amorphous oxide of In and Ga in the atomic ratio 1:1, Ga atom (bonded to 4 O at 1.81 to 1.88 Å) (the higher in coupling of 2 such), non-defective cell, melt-quench realization 7 by r2SCAN (remark: such values missed their lab check; a learned potential made the glass) -> ⁷¹Ga QCC (C_Q) 19.1 MHz, quadrupolar asymmetry parameter ηQ 0.41
amorphous oxide of Ga and Zn in the atomic ratio 1:1, Ga atom (bonded to 5 O; 3.54 Å from the defect) at interstitial H (charge +1; as a hydroxyl; nearest metals Ga at 2.4 Å, Zn at 2.4 Å, Ga at 2.7 Å, Ga at 2.7 Å and Zn at 2.9 Å) by r2SCAN (remark: such values missed their lab check; a learned potential made the glass; includes a lasting rearrangement of the glass) -> ⁷¹Ga QCC (C_Q) 24.4 MHz, quadrupolar asymmetry parameter ηQ 0.24
amorphous oxide of In and Ga in the atomic ratio 1:2, Ga atom (bonded to 5 O; 3.31 Å from the defect) at an O vacancy (charge +2; the missing O was bonded to 3 Ga; nearest metals Ga at 2.2 Å, Ga at 2.6 Å, Ga at 2.6 Å, Ga at 3.1 Å and Ga at 3.2 Å) by HSE06 on r2SCAN geometries (remark: such values missed their lab check; a learned potential made the glass; includes a lasting rearrangement of the glass) -> ⁷¹Ga QCC (C_Q) 14.1 MHz
amorphous oxide with a metal composition of In:Ga:Zn = 1:4:1, Ga atom (bonded to 5 O; 3.92 Å from the defect) at an O vacancy (charge 0; the missing O was bonded to 1 In, 2 Ga and 1 Zn; nearest metals Ga at 1.5 Å, Zn at 1.7 Å, Ga at 2.3 Å, In at 2.3 Å and Ga at 3.5 Å) by HSE06 on r2SCAN geometries (remark: such values missed their lab check; a learned potential made the glass) -> ⁷¹Ga QCC (C_Q) 15.7 MHz